Within WC, Ta2CrFeRu2 [C2/m] is found to have a net moment of 0.24 μB per atom.
Rb2PdNiH6 [P-3m1] was studied in PBEsol, where its energy of formation equals -0.25 eV per atom.